formula & symmetry & system & theory & result & experimental value \\
\hline
lanthanum fluoride selenide(112̄0) surface & P6₃/mmc, no. 194 & 8.4 Å film & r2SCAN & E_surf 0.80 J/m^2 & - \\
A-type Y2O3 & P-3m1 & - & HSE06 & calculated max. energy gap near E_F 5.770 eV; calculated E_gap (HOMO-LUMO) 5.770 eV & Y2O3 (Ia-3): band gap 5.6 eV (approximate value) \\